DFT results

## K5IrO6 (space group C2/m)
r2SCAN results
hole effective mass at 18 degrees from the direction perpendicular to the ab plane: 14 m₀
m*<sub>h</sub>,b: 30 m₀
hole band mass in a direction inclined at 18° to [100]: 32 m₀

## SrMgP3O2N5 (space group P21/c)
r2SCAN results
elastic stiffness C46: -4.1 GPa